Calculated properties

[PBEsol] ZnPb5Se6 [C2/m] (remark: doubtful): hole mass (harmonic mean over directions) = 0.266 m_e
[PBEsol+D3(BJ)] SrPbF6 (strontium hexafluoroplumbate) [R-3] (remark: doubtful): hole mass (harmonic mean over directions) = 5.199 m_e
[r2SCAN] ordered Sr0.5Ca0.5Cl2 [P4/nmm], periodic 2/2 multilayer (remark: doubtful): hole mass (harmonic mean over directions) = 1.078 m_e
[LDA] InCu3S2 [C2/m] (remark: doubtful: the gap is so narrow that the bands may be inverted): hole mass (harmonic mean over directions) = 0.249 m_e
[PBEsol] NaRb2TlCl6 [R-3] (remark: doubtful): hole mass (harmonic mean over directions) = 1.859 m_e
[SOGGA] YNbO4 (yttrium niobate) [P2/c]: hole mass (harmonic mean over directions) = 1.733 m_e
[PBEsol+U] MgZn5Te6 [P3m1]: hole mass (harmonic mean over directions) = 0.309 m_e
[r2SCAN] AgLiTe [Pnma]: hole mass (harmonic mean over directions) = 0.469 m_e
[r2SCAN] Sc2SeS2 [Fdd2]: hole mass (harmonic mean over directions) = 0.490 m_e, shear modulus (Hill average) = 39.42 GPa, Young's modulus (Hill average) = 96.39 GPa, highest zone-centre vibration of the computed cell = 349.6 cm⁻¹, energy of mixing from Sc2S3 and Sc2Se3 in the Fddd structure = 7.994 meV/atom, Poisson's ratio (Hill average) = 0.223
[r2SCAN] ordered AlAs0.5Sb0.5 [Pmn2_1]: hole mass (harmonic mean over directions) = 0.337 m_e
[LDA] HfSn2GeO8 [Imm2]: hole mass (harmonic mean over directions) = 1.524 m_e
[PBEsol] Y2SSe2 [Immm]: hole mass (harmonic mean over directions) = 0.385 m_e, shear modulus (Hill average) = 25.93 GPa, Young's modulus (Hill average) = 65.81 GPa, Poisson's ratio (Hill average) = 0.269, longitudinal speed of sound in a polycrystal = 4.246 km/s
[rSCAN] ordered Cs1.5Li0.5Mo0.5W0.5O4 [P3m1] (remark: doubtful): hole mass (harmonic mean over directions) = 8.814 m_e
[LDA] ScSbO4 [Cmmm]: hole mass (harmonic mean over directions) = 1.573 m_e, shear modulus (Hill average) = 99.05 GPa, Young's modulus (Hill average) = 255.2 GPa, Poisson's ratio (Hill average) = 0.288, longitudinal speed of sound in a polycrystal = 7.722 km/s
[PBEsol] Be4MgSe4Te [Imm2]: hole mass (harmonic mean over directions) = 0.466 m_e
[r2SCAN-L] Cs2NaTa3O9 [P-3m1] (remark: doubtful): hole mass (harmonic mean over directions) = 1.559 m_e
[r2SCAN+D3(BJ)] RbAgH2Br4 [I222] (remark: doubtful): hole mass (harmonic mean over directions) = 1.956 m_e
[mTASK] Al6PAs4Sb [P3m1]: hole mass (harmonic mean over directions) = 0.306 m_e
[optPBE-vdW] Zn6HfO8 [Fm-3m]: hole mass (harmonic mean over directions) = 0.925 m_e, shear modulus (Hill average) = 49.08 GPa, Young's modulus (Hill average) = 131.1 GPa, elastic constant C11 = 174.9 GPa, elastic constant C12 = 112.1 GPa
[vdW-DF3-opt1] ordered Mg0.5Zn0.5NaF3 [Fm-3m] (remark: doubtful): hole mass (harmonic mean over directions) = 4.798 m_e
[r2SCAN] Na3LaAc2Te6 [C2/m]: hole mass (harmonic mean over directions) = 0.956 m_e, highest zone-centre vibration of the computed cell = 145.8 cm⁻¹, energy of mixing from NaAcTe2 and NaLaTe2 in the R-3m structure = 1.764 meV/atom
[r2SCAN] K2InBiI6 [R3]: hole mass (harmonic mean over directions) = 0.236 m_e, highest zone-centre vibration of the computed cell = 107.4 cm⁻¹
[r2SCAN+SOC] Cd3ZnTe4 [R3m]: hole mass (harmonic mean over directions) = 0.176 m_e
[GAM] CsLiAuBi [Ama2] (remark: doubtful: the gap is so narrow that the bands may be inverted): hole mass (harmonic mean over directions) = 0.134 m_e